crystal	space group	case	functional	result
ZnPtF6	R-3	-	r²SCAN	directional harmonic mean hole mass ⟨1/m_h*⟩⁻¹ 3.226 m_e; Hill-averaged shear modulus G_H 26.96 GPa; Hill-averaged Young's modulus 66.61 GPa; VRH Poisson's ratio 0.236; aggregate compressional wave velocity V_P 3.511 km/s; S-wave velocity of the polycrystalline material 2.065 km/s
MgCd3Zn2Se6	Cm	biaxially strained by -0.5% in the (001) plane	r²SCAN	directional harmonic mean hole mass ⟨1/m_h*⟩⁻¹ 0.369 m_e; total energy per atom referenced to zero strain 0.359 meV per atom; half-trace of the in-plane stress tensor (compression negative) -0.355 GPa